Computed values

When the gas-phase reaction SnH2Et2 → SnHEt2 + H is calculated with a collision-limit estimate on r2SCAN-D4//PBE0-D3(BJ) (remark: not checked against measurements), the common logarithm of an upper bound on the high-pressure-limit rate constant in s⁻¹ at 200 °C is -16.6, the common logarithm of an upper bound on the high-pressure-limit rate constant in s⁻¹ at 300 °C is -10.8 and the common logarithm of an upper bound on the high-pressure-limit rate constant in s⁻¹ at 400 °C is -6.6.

When the reaction MoO2Br2* → MoO2Br* + Br* on Mo(110) precovered with 10.7 Si per nm² (1.12 nm² cell) is calculated with rev-vdW-DF2 (remark: this method missed its lab check on clean surfaces' barriers; an adsorbed state may be short-lived; no saddle, as the path falls straight to the products; the top lies below the separated reactants or products), the proposed-path barrier height above the adsorbed initial state is -0.03 eV.

We ran r2SCAN + spin-orbit coupling + Boltzmann transport with a constant relaxation time on hexagonal LuPdAl (space group P-62m, hexagonal) (r2SCAN structure) (remark: the same calculation in r2SCAN missed its lab check on Hall coefficients for a constant mean free path; so anisotropic that a polycrystal's value can lie far from the mean) and found that its ordinary low-field Hall coefficient R_H for B ∥ a at 295 K (negative for electrons) is 2.29 ×10⁻¹⁰ m³/C, its low-field ordinary Hall coeff. (295 K, B ∥ c, n-type negative) is 1.56 ×10⁻¹⁰ m³/C and its 295 K ordinary Hall coeff. (low field, avg. over directions, − for electrons, + for holes) is 2.05 ×10⁻¹⁰ m³/C.

When an O atom (bonded to 3 In and 1 Ga; 3.88 Å from the defect) at an O vacancy holding two H (charge 0; as two H on metals; the missing O was bonded to 4 In; nearest metals In at 2.1 Å, In at 2.2 Å, In at 2.3 Å, In at 2.3 Å and In at 3.4 Å) in a-In–Ga–Zn–O with cation ratio In:Ga:Zn = 10:1:1 is calculated with HSE06 on r2SCAN geometries (remark: such values missed their lab check; a learned potential made the glass), the NQCC C_Q for ¹⁷O is -2.89 MHz.

We ran r2SCAN+rVV10 on wurtzite-type GaN (stress-free) and found that its V per cation is 22.61 Å³, its c/a lattice parameter ratio is 1.629 and its ⟨u⟩ is 0.3767.

When Pt in place of one Ni atom 1.4 Å below the Al-terminated NiAl(100) surface is calculated with r2SCAN+rVV10 on rescaled rev-vdW-DF2 geometries (remark: the same calculation in rev-vdW-DF2 missed its lab check on pure metals), the segregation energy relative to the equivalent site 4.3 Å below the surface (negative if this site is favored) is -0.10 eV.

When MoO2Cl2 adsorbed on clean Ru(10-10) (0.92 nm² cell) is calculated with r2SCAN+rVV10 (remark: r2SCAN+rVV10's magnetism here may be an artefact), the minimum interatomic distance between Mo of the adsorbed molecule and Ru of the substrate surface is 2.55 Å, the minimum interatomic distance between O of the adsorbed molecule and Ru of the substrate surface is 1.99 Å, the minimum interatomic distance between Cl of the adsorbed molecule and Ru of the substrate surface is 2.49 Å, the maximum relative elongation of the molecule's Mo–Cl bonds on adsorption is 15 % and the q_Bader of the adsorbed molecule is -1.48 e.

When one HCl molecule in carbon-doped oxide (SiCOH) with one CH3 per Si (amorphous Si22C22O33H66 model) is calculated with r2SCAN+rVV10 (remark: not checked against measurements; the glass is a bond-switching model), the incorporation energy at the lowest-energy site (relative to the isolated gas species, negative if bound, median of 5 supercells) is -0.45 eV and the solution energy E_sol including ZPE at the lowest-energy site (vs. the free gas, negative = bound, median of 5 cells) is -0.40 eV.

We ran HSE on O on S's site in free-standing monolayer WSSe (Janus 2H) (remark: not checked against measurements) and found that its neutral formation energy from O2 gas and α-S is -0.92 eV.

We ran CCSD(T)//PBE0-D3(BJ) on the gas-phase reaction Ir(acac)(cod) + NH3 → Ir(NH2)(cod) + Hacac (acac: acetylacetonato, cod: 1,5-cyclooctadiene) (remark: not checked against measurements; a species has a lower, rearranged form) and found that its enthalpy of reaction at 298 K is 184.1 kJ/mol.

When Ge-Si bond breaking by HF2⁻(aq) in SiGe modeled as a GeF3-SiH3 cluster (3 further explicit waters, etchant at 1 mol/L, associative path) is calculated with LC-ωPBE-D3(BJ)/SMD//B3LYP-D4 (remark: this method missed its lab check), the reactant-complex free energy at 25 °C, referenced to the free reactants is 28.6 kJ/mol, the free energy of intermediate 1 (adduct) at 25 °C with respect to the separated reactants is -3.2 kJ/mol, the Gibbs free energy of TS2 (Ge–F bond formation with H transfer) relative to the separated reactants at 25 °C is 11.2 kJ/mol, the ΔG of the second intermediate vs. separated reactants (adduct, 25 °C) is 9.2 kJ/mol, the G(TS3, Ge-Si breaking + H transfer) − G(separated reactants) at 25 °C is 141.0 kJ/mol and the ΔG(separated reactants → product complex) at 25 °C is -41.8 kJ/mol.

We ran PBE0-D3(BJ)/SMD//B3LYP-D4 on the aqueous cleavage of the In-O bond of In(OH)2(H2O)-OSi(OH)3 (a cluster model of a silicate of In) by HF (3 further explicit waters, etchant at 1 mol/L, a path on which the metal first binds the new group) (remark: this method missed its lab check; the change with temperature is unreliable; the metal has fewer neighbors than in many solids, so may react far more easily than its film; the metal may hold too few waters; ωB97M-V's barriers on metals are below measured ones; forms with a further bridge, which can be much lower, were left out) and found that its log10 of the pseudo-first-order Eyring rate constant per bond in s⁻¹ at 80 °C and 1 mol/L etchant is 8.5.

When P42/nmc tetragonal ZrO2, Al on 6.25% of cation sites, compensating O vacancies on 1.56% of O sites (clamped to the polar phase's (001) plane at 0% biaxial strain, in its own lowest orientation, one quasi-random Zr30Al2O63 cell) is calculated with GGA-PBEsol (remark: the same calculation in r2SCAN+rVV10 missed its lab check), the direction-averaged clamped-strain static permittivity is 47.6, the static relative permittivity perpendicular to the film plane, strain held fixed, 4-fold axis lying in the plane is 57.1, the lowest principal clamped static permittivity ε^S is 20.3, the intermediate principal component of the static permittivity tensor (clamped) is 49.7 and the maximum principal value of the clamped static dielectric tensor (constant strain) is 72.8.

We ran r²SCAN on Pca21-phase ZrO2 doped with 6.25% La and 3.12% Ge (cation-site basis) and containing 1.56% compensating O vacancies (O-site basis) (stress-free, one quasi-random Zr29La2GeO63 cell) (remark: not checked against measurements) and found that its average high-frequency dielectric constant ε_∞ is 4.94.

When a vacant O site near the interface of SiO2 on both polar faces of GaN (2.5 Å into the amorphous SiO2 from interface 1, the Ga face, (0001), of GaN against SiO2, at a site bonded to 2 Si) is calculated with HISS (remark: one site in one model; shallow levels aren't counted; a lower state of another sort isn't counted; the defect moves or rebonds away from this site; a charge may be bound only by the small cell), the stable charge state at the VBM of GaN is 2 e and the stable charge q at the GaN conduction-band edge Fermi level position is 0.00 e.

We ran r2SCAN-D4//ωB97X-D3(BJ) on the gas-phase dissociative electron attachment e⁻ + i-C3F7 → CF3CF⁻ + CF3 (parent molecule: heptafluoroisopropyl radical) (remark: not checked against measurements) and found that its 0 K thermochemical threshold energy is 1.82 eV.

When the O vacancy in zircon (ZrSiO4) (in its lowest form at each charge) is calculated with r²SCAN (remark: not checked against measurements), the relaxation volume ΔV_rel of the 0 charge state is -3.1 Å³, the dE_f/dε for biaxial strain in the (001) plane, tension positive, q = 0 is 37 meV/%, the strain derivative of the defect formation energy for uniaxial stress along [100] (tensile strain positive), charge state 0, minimum over defect orientations is 12 meV/% and the strain sensitivity of the defect formation energy under [100] uniaxial tensile stress, signed maximum over orientations (q = 0) is 23 meV/%.

We ran PBEsol ΔSCF on HSE06 geometries on a Ga atom (bonded to 3 As at 2.37 to 2.42 Å; 3.3 Å from the defect's centre; 3.9 Å into the In0.5Ga0.5As from the interface) at an As vacancy (charge +3; 1.9 Å into the In0.5Ga0.5As from the interface) in a stack of Al2O3-covered, cation-terminated In0.5Ga0.5As(001) (remark: atoms' shifts narrowly missed their lab check; one small model of the interface; the alloy is an ordered stand-in; includes a wider rearrangement of the stack; a bond of the stack has broken) and found that its Ga 2p XPS chemical shift relative to the average binding energy inside defect-free In0.5Ga0.5As is 0.70 eV, its ΔE_init(Ga 2p) relative to the mean binding energy inside defect-free In0.5Ga0.5As is 0.80 eV and its ΔE_B(Ga 2p), final-state component, referred to the average line inside the In0.5Ga0.5As in the defect-free structure is -0.10 eV.

We ran r2SCAN on r2SCAN+rVV10 geometries on intact adsorbed H2O2 on bare, distorted (100) surface of cubic TaN (coverage 0.65 per nm²) (remark: the thin slab distorts; the surface is metastable, as it has a lower form; at best metastable, as a reacted form is lower) and found that its work function after adsorption is 3.37 eV.

We ran r2SCAN+rVV10 on a full inhibitor layer of trimethoxy(phenyl)silane (bound by SiPh(OMe)3 → SiC9H13O3* + ½ H2) on clean W(110) (1.48 nm² cell, 1.3 molecules per nm²) (remark: a molecule has in effect broken) and found that its largest opening diameter after removal of the most weakly bound molecule is 5.4 Å, its fraction of the surface shadowed by the molecules' van der Waals spheres is 0.80, its diameter of the largest opening between the molecules is 3.0 Å and its average height of each molecule's highest atom above the surface is 6.0 Å.

We ran CCSD(T)//ωB97X-D3(BJ) on gaseous MoOCl(NMe2) (name: chloro(dimethylamido)oxomolybdenum) (remark: not checked against measurements; a ground state's spin is unsure; spin-contaminated) and found that its ionization energy without geometry relaxation is 7.72 eV.

When the gas-phase reaction SiMe3(NHSiMe3) + HF → SiMe2F(NHSiMe3) + CH4 is calculated with transition-state theory on PBE0-D3(BJ) (remark: not checked against measurements; the barrier from the reactants' complex may be much higher), the log10 of the effective first-order rate constant in s⁻¹ for 100 Pa of coreactant at 200 °C is -11.3, the log10 of the effective first-order rate constant in s⁻¹ for 100 Pa of coreactant at 300 °C is -8.9 and the log10 of the effective first-order rate constant in s⁻¹ for 100 Pa of coreactant at 400 °C is -7.3.

When a surface Al atom (bonded to 3 N, and to Cl of the adsorbate; 1.7 Å below the adsorbate-free surface's top heavy atom) beside reacted AlMe2Cl (split into C2H6Al (on Al and F) and Cl (on Al)) on AlN(0001) slab with three F adatoms per four first-layer Al atoms (coverage 1.00 per nm²) is calculated with r2SCAN ΔSCF on r2SCAN+rVV10 geometries (remark: its lab check passed, but had no case like this; the slab has an unscreened polarization field; the slab's own field lowers the top's lines by roughly 0.55 eV against the substrate's; its calibration, in a metal, may not carry over; other products may be lower), the aluminum 2p3/2 ionisation energy referred to the adsorbate-free surface's vacuum level after calibration against a single measured line is 79.92 eV.

When one H substituting for O in amorphous In-Ga-Zn oxide (In:Ga:Zn = 1:1:2) is calculated with HSE (remark: a learned potential made the glass; not checked against measurements), the site-to-site standard deviation of the H incorporation energy into the vacancy from H2 gas, per H, q = 0 (empty) and q = +1 (filled), E_F at the CBM is 0.35 eV and the site-to-site standard deviation of the H incorporation energy into the vacancy from H2 gas, per H, q = +2 (empty) and q = +1 (filled), E_F at the CBM is 0.48 eV.